Computed values

compound  space group  theory  calculated energy band gap [eV]
triclinic K4H4TeS3  No. 1  PBE0  2.79
Ir5In  P-62m  OFR2  0.00
LaIrPoO6  P312  r2SCAN meta-GGA  0.31
tetragonal CaPtN  No. 123  r2SCAN meta-GGA  0.00